Q: What does r2SCAN give for a silicon dopant on an aluminum site adjacent to hydrogen in an interstitial position (Si_Al–H_i) in corundum (aluminium oxide) (net spin 1 μB at charge -1 and 0 μB at charge -2, in a metastable form at charge -2) (remark: such values missed their lab check)?
A: The PL band width W(0 K) for hole capture by the -2 state is 0.81 eV.